Calculated properties

compound & space group & method & remark & elastic Debye temperature θ$_{D}$ [K] \\
\hline
CsGeH$_{3}$ & R3m & DFT-PBEsol & - & 166.7 \\
Li2BaTiO4 & I-42m & DFT-PBEsol & - & 395.9 \\
Rb2LiIrCl6 & I4/m & DFT-r2SCAN & doubtful & 213.2 \\
Y$_{3}$Cu$_{2}$PdIn$_{3}$ & P-62m & PET-MAD-S 1.6 (machine-learned potential) & doubtful: it relaxed to a cell whose proportions differ from the given one's by over 8% & 255.1 \\